AlGa6As4Sb3 [Cm], neutral Ga-on-As antisite defect (site 1 of 4), 42-site supercell by r²SCAN -> mean outward shift of the defect site's first shell of neighbours -0.035 Å, largest shift of a host atom 0.042 Å